Calculated properties

RPBE run on single Zn adatom on 1 ML pseudomorphic Zn/Cu(111) (remark: the same calculation in r2SCAN+rVV10 missed its lab check on metal adatoms; the added element's arrangement is assumed) finished: adsorption energy relative to the free atom (negative = bound) = -0.014 eV
r2SCAN+rVV10 run on single Cu adatom on Ru(0001) with Cr in a quarter of its top layer (remark: this method missed its lab check on metal adatoms; the added element's arrangement is assumed) finished: adsorption energy relative to the free atom (negative = bound) = -3.673 eV